Computed values

| compound | case | theory | remark | result |
|---|---|---|---|---|
| the reaction Mo(CO)2* → Mo(CO)* + CO* on Mo(110) | - | harmonic transition-state theory on optB88-vdW//rev-vdW-DF2 | the same calculation in rev-vdW-DF2 missed its lab check on barriers; an earlier saddle may be higher; the saddle is mainly another motion than the bond's breaking | log10(k_1/s⁻¹), forward step, T = 200 °C 9.0; log10(k_1/s⁻¹), forward step, T = 300 °C 9.7; log10(k_1/s⁻¹), forward step, T = 400 °C 10.2; log10 of the reverse reaction rate per site in s⁻¹ at unit coverages and 300 °C 12.6 |
| amorphous InGaZnO4 | Zn atom (bonded to 4 O; 2.59 Å from the defect) at interstitial H (charge -1; as a hydroxyl; nearest metals In at 2.6 Å, Zn at 2.6 Å, Ga at 2.7 Å, Ga at 2.8 Å and In at 3.0 Å) | HSE06 on r2SCAN geometries | such values missed their lab check; a learned potential made the glass; metals trap two of the electrons, and in HSE06 such forms are almost never as stable as charge +1; includes a lasting rearrangement of the glass | ⁶⁷Zn quadrupole coupling constant (C_Q) 14.5 MHz |